DFT results

Calculations on trigonal NiCrAs2 in P-3m1, trigonal with r2SCAN meta-GGA yield a bulk modulus of 110 GPa.
Calculations on orthorhombic Cd3RbCsTe4 in Ima2, orthorhombic with r2SCAN+rVV10 yield a bulk modulus of 20 GPa.
Calculations on trigonal Ta6Mg3O11 in P-3m1, trigonal with r2SCAN meta-GGA yield a bulk modulus of 204 GPa.
Calculations on thiospinel manganese thiochromite with r2SCAN meta-GGA yield a bulk modulus of 88 GPa.
Calculations on rhombohedral Hf3Sc5N8 in R-3m, rhombohedral with r2SCAN meta-GGA yield a bulk modulus of 237 GPa.
With r2SCAN+U, we obtain for WO3 in P21/c a bulk modulus of 48 GPa.
Calculations on Sc25Pt4Au21Sn21Sb4 in R3m with r2SCAN+rVV10 yield a bulk modulus of 107 GPa.
With GGA-PBEsol, we obtain for trigonal PtYSbO6 in P312, trigonal a bulk modulus of 160 GPa.
With r2SCAN meta-GGA, we obtain for tetragonal Lu2SrH4O2 in I4/mmm, tetragonal a bulk modulus of 80 GPa.
With r2SCAN meta-GGA, we obtain for orthorhombic BaBO3 in Pnma, orthorhombic a bulk modulus of 55 GPa.
Calculations on Cu6SnTa6SiO22 in R-3 with r2SCAN+U yield a bulk modulus of 221 GPa.
With r2SCAN meta-GGA, we obtain for tetragonal Al4Cu in P4/nmm, tetragonal a bulk modulus of 103 GPa.
With r2SCAN+rVV10, we obtain for Ga5Si2As5Se4 in C2 a bulk modulus of 39 GPa.
With r2SCAN meta-GGA, we obtain for rhombohedral Be7V3Si2 in R3m, rhombohedral a bulk modulus of 166 GPa.
With r2SCAN meta-GGA, we obtain for wurtzite-stannite Cu2CdGeS4 in Pmn21 a bulk modulus of 76 GPa.
Calculations on hexagonal ordered Ga0.5Al0.5Ge0.5Si0.5As in P63mc, hexagonal with r2SCAN+rVV10 yield a bulk modulus of 78 GPa.
Calculations on orthorhombic Al2Ca3Ge2 in Immm, orthorhombic with r2SCAN meta-GGA yield a bulk modulus of 51 GPa.
With r2SCAN+rVV10, we obtain for Ba3Sb in C2/m a bulk modulus of 15 GPa.
With r2SCAN meta-GGA, we obtain for tetragonal Sc3Ge2Se3 in I4/mmm, tetragonal a bulk modulus of 82 GPa.
With r2SCAN+rVV10, we obtain for hexagonal Ga2HgSe2 in P-6m2, hexagonal a bulk modulus of 27 GPa.
With r2SCAN meta-GGA, we obtain for tetragonal GaCu2LiS4 in I-4, tetragonal a bulk modulus of 63 GPa.
Calculations on rhombohedral AlLaF6 in R-3m, rhombohedral with r2SCAN meta-GGA yield a bulk modulus of 122 GPa.
Calculations on tetragonal CoZn3S4 in I-42m, tetragonal with r2SCAN meta-GGA yield a bulk modulus of 78 GPa.
With r2SCAN meta-GGA, we obtain for Cu2WO4 in P-1 a bulk modulus of 61 GPa.